amorphous gallium zinc oxide with an atomic Ga:Zn ratio of 2:1, Ga atom (bonded to 4 O; 2.48 Å from the defect) at interstitial H (charge -1; as a hydroxyl; nearest metals Zn at 2.3 Å, Ga at 2.4 Å, Ga at 2.5 Å, Ga at 2.7 Å and Ga at 2.8 Å) by DFT (r2SCAN) (remark: not checked against measurements; a learned potential made the glass; metals trap two of the electrons; includes a lasting rearrangement of the glass; without the cell's charged background, about 0.2 eV higher per unit of positive charge; with the core hole its sign may differ) => initial-state gallium 1s core-electron binding energy minus its mean value in the film without defects 0.00 eV, change in the atom's initial-state Ga 1s binding energy on introducing the defect -0.13 eV
a Si vacancy with added H near the interface of HfO2/SiO2 on Si0.75Ge0.25(001) strained to Si, 3.1 Å into the Si0.75Ge0.25 from interface 1, the upper (001) face of Si0.75Ge0.25 against SiO2 by DFT (r2SCAN) (remark: one site in one model; not checked against measurements) => E_B for H relative to H_i 6.6 Å into Si0.75Ge0.25 (E_F at Si0.75Ge0.25 VBM, E_B > 0 bound) 2.15 eV
triclinic ordered GeSe0.75S0.25 (P-1, no. 2), substitutional Rh impurity at the Ge site (Rh_Ge), an ordered alloy, on the 2i site with 1 S + 2 Se neighbours at a mean 2.53 Å by DD-RSH-CAM (remark: less sure for a partly filled d or f shell; a charge may not be stable; a lower state may be missing) => (-1/-2) charge transition level above the VBM 1.23 eV, (-1/-2) charge transition level below the CBM 0.18 eV
thermal ALD of NiSi on Ni/Si-terminated NiSi(010) (axes b < a < c) from Ni(CH2CHCH2)Cp, then SiHCl3, then H2, doses: 10 Pa for 2 s then 100 Pa for 10 s then 100 Pa for 10 s, with 5 s purges by a mean-field microkinetic model on rev-vdW-DF2 (worse than guessing on published processes) (remark: this model missed its lab check; growth from the precursor alone may be false; the precursor already loosens a ligand as it lands; the model has no sink for the precursor's carbon, so any that stays limits growth; some by-products' volatility is assumed; saturation is unsure, as dense layers rebuild the surface; self-limited growth, off the film's composition, with solid C favoured) => net Ni GPC at 100 °C 1.5 atoms/nm², net Si GPC at 100 °C 0.00 atoms/nm²
Mg-doped, O-deficient tetragonal Hf0.25Zr0.75O2 (P42/nmc) with Mg on 3.12% of cation sites and compensating vacancies on 1.56% of O sites, stress-free, one quasi-random Zr24Hf7MgO63 cell by DFT (LDA) (remark: the same calculation in r2SCAN+rVV10 missed its lab check) => average clamped static dielectric constant 41.2, lowest principal low-frequency permittivity at constant strain, electronic plus ionic 20.6, intermediate principal value of the clamped static dielectric tensor 50.6, highest principal component of the static clamped-strain permittivity 52.4
bare zinc-blende ZnS(110), Cl atom (bonded to Hf; one of 2 alike) of intact adsorbed HfCl4, coverage 0.82 per nm² by HSE06 ΔSCF on r2SCAN+rVV10 geometries (remark: its lab check passed, but had no case like this) => E_B(Cl 2p3/2) (adsorbate-free surface E_vac = 0, calibrated to one experimental line) 204.18 eV
wurtzite GaN, vacancy–Zn defect pair (V_Ga–Zn_Ga), charge -1, spin 3/2, about C1 symmetry, nucleus: N with 2 Ga at 1.90 Å and 1 Zn at 1.97 Å, with the most spin by DD-PBE0 on HSE06 geometries => a_iso(¹⁴N) 10.9 MHz, ¹⁴N anisotropic hyperfine constant b (A∥ = a + 2b) 12.3 MHz, C_Q(¹⁴N) 4.24 MHz, atomic spin population (Voronoi partitioning) 0.819 electrons
short-circuited ZrN(111)/wz-Al0.75Y0.25N(0001)/ZrN(111) heterostructure with each electrode terminated by its N plane, 8 cation planes thick, ordered alloy with zigzag chains of the rarer cation, rock-salt ZrN strained to fit the film, single domain by r2SCAN+rVV10 (remark: this method missed its lab check; an electrode reconstructed; an interface reacted; includes any change in the interface's bonding) => electron barrier with polarization pointing away from the electrode minus that with it pointing toward the electrode 0.85 eV, effective interfacial screening length 0.034 Å
reconstructed β-Si3N4(0001) surface, free of adsorbates, one impact of a neutral 35 eV Ar atom, incident along the normal, on a line that passes 1.78 Å from N 0.8 Å below the top and 0.46 Å from Si 1.9 Å below the top, slab at 0 K, depths below the host's highest atom, negative above it by r2SCAN molecular dynamics (remark: one trajectory, not a mean) => increase in potential energy at t = 34.5 fs 16.24 eV, increase in potential energy at t = 51.3 fs 22.24 eV, increase in potential energy at t = 68.5 fs 19.68 eV, increase in potential energy at t = 84.7 fs 19.40 eV, increase in potential energy at t = 115 fs 13.32 eV, increase in potential energy at t = 130.1 fs 11.32 eV
amorphous In-Ga oxide (In:Ga = 1:1), O atom (bonded to 1 In and 3 Ga; 2.87 Å from the defect) at an O vacancy with one H 2.4 Å away (charge -1; as H on metal; the missing O was bonded to 1 In and 2 Ga; the metals nearest to the vacant site are Ga at 1.3 Å, In at 1.9 Å, Ga at 2.2 Å, Ga at 3.6 Å and In at 3.6 Å) by DFT (r2SCAN) (remark: such values missed their lab check; a learned potential made the glass; metals trap two of the electrons, and in HSE06 such forms are almost never as stable as charge +1) => NQCC C_Q for ¹⁷O 4.00 MHz, asymmetry parameter η of the electric field gradient tensor 0.41
N on O's site near the interface of amorphous Al2O3 on amorphous InGaZnO4, 2.7 Å into the amorphous InGaZnO4 from interface 2, at a site bonded to 1 Ga + 2 In + 1 Zn by HISS (remark: one site in one model; the defect moves or rebonds away from this site; not converged with the cell's size; an unsure charge correction; the same calculation in HSE06 missed its lab check) => thermodynamic transition level ε(+5/+4) relative to the valence band maximum of amorphous InGaZnO4 1.63 eV
C-type Y2O3, substitutional Al impurity at the Y site (Al_Y), on the Y site with 6 O neighbours at a mean 2.28 Å, net spin 0 μB at charge 0 and 1 μB at charge -1 by DD-r2SCAN => mass-weighted atomic displacement between the relaxed 0 and -1 charge states 2.75 amu^½ Å, maximum atomic displacement between charge states 0 and -1 0.14 Å
SiOCN (amorphous, 11 at% H, model formula Si40O40N18C10H14), reaction Si-O + H2S → Si-SH + H-O of one molecule with one Si-O bond, at one 1.62 Å bond picked as typical, with the attacked Si bonded to 3 O and 1 N, and the leaving O to 2 Si at an angle of 120° to the bond, at the transition state by r2SCAN+rVV10 (remark: the glass is a bond-switching model; the attacked bond doesn't fully break) => imaginary-mode wavenumber with the rest of the host held rigid 66 1/cm, interatomic distance from the attacked Si center to the leaving-group O 1.76 Å, d(Si–S) between the attacked atom and the S from the molecule 2.62 Å, interatomic distance between the reacting molecule's S and the migrating H 2.16 Å, separation between the departing oxygen and the hydrogen being transferred 1.02 Å
bare tetragonal SrTiO3(001), TiO2-ended, ordered monolayer of the carboxylic acid C5H10O2 (R-COOH → RCOO* + H*, R = butyl, H* on a surface anion) by r2SCAN+rVV10 on rev-vdW-DF2 geometries (remark: not checked against measurements; a small difference, which magnifies errors) => energy change per molecule added on taking the packing density from 3.30 to 4.95 per nm² (negative if energy is released) -1.0 eV
amorphous gallium zinc oxide with an atomic Ga:Zn ratio of 5:1, Ga atom (with a share of the trapped electrons; neighbours O at 1.80, 1.90 and 1.96 Å; nearest metal Ga at 2.35 Å; 1.77 Å from the defect) at an O vacancy holding one H (charge -1; as H on metal; the missing O was bonded to 3 Ga; nearest metals Ga at 1.8 Å, Ga at 1.8 Å, Ga at 1.9 Å, Zn at 3.6 Å and Ga at 3.6 Å) by DFT (r2SCAN) (remark: such values missed their lab check; a learned potential made the glass; metals trap two of the electrons) => ⁷¹Ga C_Q -27.5 MHz, asymmetry parameter η of the electric field gradient tensor 0.58
(CH3)3CNH2* → CH3C(CH2)(CH3)NH2* + H* on Ru(0001) already carrying 7.9 × 10¹⁴ NH/cm², 1.02 nm² cell by harmonic transition-state theory on r2SCAN+rVV10//rev-vdW-DF2 (remark: the same calculation in rev-vdW-DF2 missed its lab check on clean surfaces' barriers; the layer rearranges into a higher form than its reference, and a lower one may exist; may be too fast, as any rise to the separated fragments isn't counted) => lg(k_fwd/s⁻¹) at 200 °C 5.5, lg(k_fwd/s⁻¹) at 300 °C 6.7, lg(k_fwd/s⁻¹) at 400 °C 7.6